Computed values

Fe3Pt4Ga intermetallic (#47) by r2SCAN meta-GGA → average QTAIM atomic volume of Fe 10.0 Å³, average QTAIM atomic volume of Pt 18.0 Å³, average QTAIM atomic volume of Ga 11.0 Å³
C18H28N2O2 (#2) by r2SCAN+rVV10 → V/N 7.8 A^3/atom
CaAg2Ga intermetallic (#166) by r2SCAN meta-GGA → average Bader charge of Ca 1.42 e, average Bader charge of Ag -0.66 e, average Bader charge of Ga -0.11 e
Ca3PdGa3Sn2 intermetallic (#189) by r2SCAN meta-GGA → plasma frequency ω_p 3.71 eV, v_F,rms 6.37 ×10⁵ m/s, ρ_0λ product 24.1 ×10⁻¹⁶ Ω m², lowest plasma frequency ω_p 3.33 eV, plasma frequency along the direction where it is highest 3.89 eV, ρ_0λ along the best axis 23.5 ×10⁻¹⁶ Ω m²
RbBa2ReO6 (rubidium barium rhenium oxide) (#14) by r2SCAN meta-GGA → computed smallest direct gap including spin–orbit coupling (SOC) 2.57 eV
elpasolite cesium sodium lanthanum chloride by r2SCAN+rVV10 → shear modulus 11.8 GPa, Young's modulus of elasticity 30.2 GPa, lateral contraction ratio ν 0.28, density 3.29 g/cm³, bulk modulus under hydrostatic loading 22.6 GPa, Ranganathan–Ostoja-Starzewski anisotropy index 0.85; vs expt.: Cs2NaLaCl6 (elpasolite, Fm-3m): density 3.26 g/cm³ (single crystal, Ce-doped)
Mg(SH)I (P63mc) by r2SCAN+rVV10 → V_zz at the Mg nucleus 0.51 ×10²¹ V/m², EFG asymmetry parameter η at the Mg site 0.00, magnitude of the Mg quadrupole coupling constant 2.46 MHz, highest zero-field quadrupole resonance frequency of the Mg nuclei 0.738 MHz, V_zz at the H nucleus 2.13 ×10²¹ V/m², EFG asymmetry parameter η at the H site 0.00
SrPd6Sb4 (strontium palladium antimonide) (#187) by r2SCAN meta-GGA → V_zz at the Sr nucleus -2.51 ×10²¹ V/m², EFG asymmetry parameter η at the Sr site 0.00, magnitude of the Sr quadrupole coupling constant 18.5 MHz, highest zero-field quadrupole resonance frequency of the Sr nuclei 3.09 MHz